According to rev-vdW-DF2, Ru_2 on Cl-terminated Si(100)-(2×1), one Cl per dimer atom (lowest form found, including any reaction with the surface) (remark: the same calculation in r2SCAN+rVV10 missed its lab check; an atom lies within the surface; the lowest form lies wholly beneath the top layer; it reacts with the surface, and a lower structure may well be missing) has a cluster binding energy per atom vs. separated adatoms on the surface (positive = bound) of 0.57 eV and an excess energy per atom relative to the bulk metal of 1.25 eV.